Simulation summary

- the gas-phase ligand exchange TaH(CH3)2Cl2 + BH3 → TaH2(CH3)Cl2 + BH2CH3: ωB97X-D3(BJ) molar entropy of the transition structure for elementary step 2 of 2 on the singlet PES relative to the separated reactants (298 K, 1 bar) -181.1 J/(mol K), ZPE contribution to ΔH‡ referenced to infinitely separated reactants (singlet channel, step 2 of 2) 25.7 kJ mol⁻¹
- metathesis reaction Ir(CH2CHCH2)(CO)3 + Zn(C2H5)2 → Ir(C2H5)(CO)3 + Zn(CH2CHCH2)(C2H5) in the gas phase: ωB97X-D3(BJ) singlet-path TS entropy at 298 K and 1 bar with respect to infinitely separated reactants -191.8 J/(mol K), ZPE(TS) − ZPE(reactants), singlet path, reactants at infinite separation 0.6 kJ mol⁻¹